Calculated properties

HfO2/SiO2 gate stack on Si(110), interstitial H (charge +1; 2.4 Å into the amorphous HfO2 from the SiO2/HfO2 interface nearest the channel's lower face; nearest its centre are H at 0.0 Å, O at 1.0 Å and O at 2.3 Å) in a stack by PBEsol on HSE06 geometries (remark: atoms' shifts narrowly missed their lab check; one small model of the interface) => initial-state O 1s binding-energy shift caused by the defect (one atom 3.5 Å from the defect's centre) 0.18 eV, initial-state O 1s binding-energy shift caused by the defect (one atom 3.6 Å from the defect's centre, the lower in value of 2 sorts there) 0.04 eV, initial-state O 1s binding-energy shift caused by the defect (one atom 3.6 Å from the defect's centre, the higher in value of 2 sorts there) 0.18 eV, initial-state Hf 4f binding-energy shift caused by the defect (one atom 3.6 Å from the defect's centre) 0.04 eV